Simulation summary

At the GGA-PBEsol level, AgLuP2Zn (space group P3m1, #156) (+2% strain applied along the [0001] axis) shows an a-axis lattice constant of 3.981 Å, a length of lattice vector c of 6.659 Å, a ρ of 7.453 g/cm³, a ⟨dNN⟩ of 2.523 Å, a shortest Ag–neighbor distance in the first coordination shell of 2.495 Å and a maximum first-shell Ag–neighbour separation r_max of 2.849 Å.

At the GGA-PBE level, CuO6Pb2Zn (space group R3, #146) shows a ΔHf of -0.85 eV atom⁻¹.

According to HSE06@PBE, tetragonal HfO3Sr has a calculated electronic band gap of 5.89 eV. As measured, HfO3Sr (cubic perovskite, Pm-3m) has a band gap of 6.1 eV.

According to rev-vdW-DF2, Ga2Ge4O11 (space group P-1, #2) has a calculated minimum vertical band gap of 1.746 eV.